DFT (r2SCAN) gives ordered Ga$_{0.5}$Al$_{0.5}$As (Pmc2$_{1}$, #26) a heat of formation of -0.53 eV per atom.
DFT (r2SCAN) gives CaAgTlIn (P2$_{1}$/m, #11) a heat of formation of -0.31 eV per atom.
hybrid DFT (HSE06) gives BaGe$_{3}$SiO$_{9}$ (P3, #143) a heat of formation of -2.23 eV per atom.
DFT (r2SCAN) predicts that Sc2ZrCo3Si3 (Pnma) has a heat of formation of -0.80 eV per atom.
DFT (r2SCAN) gives Ir$_{6}$GaSn$_{2}$B$_{3}$ (P$\bar{6}$2m, #189) a heat of formation of -0.29 eV per atom.
r2SCAN+U predicts that Ba$_{6}$Nd$_{2}$YMo$_{3}$O$_{18}$ (C2/m, #12) has a heat of formation of -3.02 eV per atom.
As measured, Al2O3 (α, R-3c) has a formation enthalpy of -1675.7 kJ/mol, or -3.4735 eV/atom. hybrid DFT (HSE06) predicts that bixbyite-type Al$_{2}$O$_{3}$ has a heat of formation of -3.12 eV per atom.
DFT (r2SCAN) predicts that Na6O(CO3)2 (R-3) has a heat of formation of -1.72 eV per atom.
r2SCAN+rVV10 gives K$_{2}$HfO$_{3}$ (Immm, #71) a heat of formation of -2.61 eV per atom.
DFT (r2SCAN) gives NbV$_{27}$S$_{48}$ (C2/m, #12) a heat of formation of -1.14 eV per atom.
DFT (r2SCAN) predicts that Cs2Hf9N12 (C2/m) has a heat of formation of -1.68 eV per atom.
r2SCAN+rVV10 gives KBaSr8Cu9P9 (R3m) a heat of formation of -0.89 eV per atom.
r2SCAN+rVV10 gives BiSb$_{3}$S$_{6}$ (P2$_{1}$/m, #11) a heat of formation of -0.32 eV per atom.
hybrid DFT (HSE06) gives Zn$_{6}$PtO$_{8}$ (C2/m, #12) a heat of formation of -1.30 eV per atom.
DFT (r2SCAN) predicts that Ba2CuPaO6 (Fm-3m) has a heat of formation of -2.81 eV per atom.
r2SCAN+rVV10 gives Pb$_{31}$BiTe$_{32}$ (Pm$\bar{3}$m, #221) a heat of formation of -0.47 eV per atom.
DFT (r2SCAN) predicts that GdY2Sc2ZrO12 (Cm) has a heat of formation of -3.21 eV per atom.
DFT (PBEsol) gives Cu(HSO4)2 (P21/c) a heat of formation of -1.17 eV per atom.
DFT (r2SCAN) gives PbLa$_{2}$S$_{4}$ (Fd$\bar{3}$m, #227) a heat of formation of -1.90 eV per atom.
DFT (r2SCAN) gives YbPtZnGa (Pnma, #62) a heat of formation of -0.82 eV per atom.
DFT (r2SCAN) predicts that MgTaRuIr (F$\bar{4}$3m, #216) has a heat of formation of -0.63 eV per atom.
r2SCANh gives In$_{12}$Ga$_{11}$Ge$_{2}$P$_{23}$ (Amm2, #38) (no spin) a heat of formation of -0.40 eV per atom.
DFT (r2SCAN) gives La$_{2}$Rh$_{2}$Au (Cmmm, #65) a heat of formation of -0.80 eV per atom.
HSE06+D3 predicts that BiScO$_{4}$ (P2/c, #13) has a heat of formation of -2.06 eV per atom.